DFT (PBEsol) predicts that Mn2SnNi9 (P-3m1) has an energy of formation of -0.1 eV per atom.
r2SCAN+rVV10 gives Ti6CSb (R-3, #148) an energy of formation of -0.5 eV per atom.